DFT results

t-ZrO2, +3.6% equibiaxial strain in (001), other strain components zero / DFT (PBEsol) / ⟨dNN⟩ 2.103 Å / distance from oxygen to the closest atom in its first coordination shell 2.103 Å / first-shell O bond distance (max.) 2.103 Å
Mo3WS8, 2D sheet, biaxial in-plane strain ε = +1.6% / DFT (PBE) / ⟨dNN⟩ 2.423 Å / thickness d from the bottommost to the topmost atom 3.096 Å / distance from molybdenum to the closest atom in its first coordination shell 2.421 Å / first-shell Mo bond distance (max.) 2.429 Å